DFT results

With GGA-PBE, we obtain for the (100) facet of Nb3V (Pmma) (4.8 Å thin film) (remark: doubtful: it includes the strain energy of another functional's geometry) a surface energy of 2.24 J/m².
With DFT-LDA, we obtain for the (11-20) facet of CdHgTe2 (P3m1) (4.5 Å thin film) a surface energy of 0.25 J/m².